First-principles data

Calculations on La4AsN3 (Pm-3m) with r²SCAN (remark: doubtful: it includes the strain energy of another functional's geometry) yield a formation energy of -1.31 eV per atom.